Computed values

With PBEsol+DMFT, we obtain for the Mn-Fe-Pt-Ni compound MnFe2Pt2Ni5 [P4/mmm, no. 123] (-1% uniaxial strain along [100]) a largest lasting magnetic moment of any d shell in the paramagnetic regime of 3.281 μB and a maximum instantaneous local moment of a d shell of 3.495 μB.
With TPSS, we obtain for Hf2SiGeO8 [I-4m2] a V/N of 11 Å3/atom.
With PET-OMAD-S (machine-learned potential), we obtain for the niobium titanium silicide Nb2Ti3Si4 [P21/c, no. 14] (remark: without LO-TO splitting) a highest-frequency Γ mode without LO–TO splitting of 485 cm^-1.
Calculations on the cadmium zinc sulfide CdZnS2 [P4/mmm, no. 123] (on the lattice of CdZnSe2) with PET-OMAD-S (machine-learned potential) yield a bulk modulus of 45 GPa.
Calculations on ZrGe [Pnma] with WC yield an electronic DOS in a window of about ±0.2 eV centered on the Fermi energy of 0.248 states/eV per atom.
Calculations on the manganese nickel sulfide MnNiS2 [R-3m, no. 166] with PET-OMat-S (machine-learned potential) yield a lowest zone-centre optic mode frequency (negative when imaginary) of 58.08 cm^-1.
With PET-OMAD-S (machine-learned potential), we obtain for C3In5N [P63mc, no. 186] (+0.75% biaxial strain in the (10-10) plane) an energy relative to the unstrained structure of 1.024 meV per atom and a mean in-plane stress σ∥ (positive = tensile) of 1.312 GPa.
Calculations on the Co-Al-Sn compound Co2AlSn [Cmcm, no. 63] with PBEsol yield a net magnetization of 0.3 μB per atom.
With mBEEF, we obtain for InTe [Pm-3m] (at 6 GPa) an electronic DOS in a window of about ±0.2 eV centered on the Fermi energy of 0.574 states/eV per atom and an average Fermi velocity of 8.801 10⁵ m/s.
With HSE06, we obtain for the Hf-Zr-Ti-Mn compound HfZrTi6Mn4 [I4/mmm, no. 139] (at 20 GPa) a calculated band gap of 0.0 eV.
With SevenNet-0 (machine-learned potential), we obtain for Ti2TaRu [Ama2] a G_Hill of 32.27 GPa, a VRH-averaged elastic modulus E of 91.48 GPa, a ν_VRH of 0.417, a longitudinal wave velocity of the polycrystalline aggregate of 4.841 km/s, a S-wave velocity of the polycrystalline material of 1.823 km/s and a Debye temperature from elastic wave velocities of 243.7 K.
Calculations on Ne [Im-3m] (at 1.5 GPa) with r2SCAN+D3(BJ) (remark: doubtful: two programs disagree under rVV10) yield a V/N of 15 Å3/atom.
Calculations on FHOSr [P63mc, no. 186] (+4.5% shear strain between [1-100] and [11-20]) with PBEsol yield an energy relative to the unstrained structure of 1.606 meV per atom and a shear stress component of 0.864 GPa.
Calculations on the sodium beryllium arsenide NaBe4As3 [R-3m, no. 166] with SCAN+rVV10 yield a V/N of 16 Å3/atom.
Calculations on the Ag-Bi compound AgBi [P63/mmc, no. 194] with PBEsol yield an average Fermi velocity of 9.034 10⁵ m/s.
With r²SCAN, we obtain for As2O6Te [Cmce, no. 64] a V/N of 14 Å3/atom.